HSE06@PBE run on Ga8Se5S3 (Cm, #8) finished: calculated smallest direct gap = 1.993 eV
HSE run on ScMgTe2I (I-4m2, #119) finished: calculated smallest direct gap = 1.652 eV
GW (G0W0@PBE) run on Li2S (Fm-3m), at 4 GPa finished: calculated smallest direct gap = 6.498 eV
PBE+D3(BJ) run on HfSSe (P3m1, #156), -1.5% uniaxial strain along [0001] finished: calculated smallest direct gap = 1.576 eV
HSE03 run on pyrochlore scandium disilicate, at 6 GPa finished: calculated smallest direct gap = 5.575 eV
GGA-PBE run on CaBaF4 (R-3m, #166), +2% biaxial strain in the (0001) plane, other dimensions held finished: calculated smallest direct gap = 6.357 eV
WC run on Tl2SnF6 (P-3m1) finished: calculated smallest direct gap = 4.119 eV
GW (G0W0@PBE) run on rutile (titanium dioxide) finished: calculated smallest direct gap = 3.133 eV [experiment: smallest direct gap 3.2 eV (rutile)]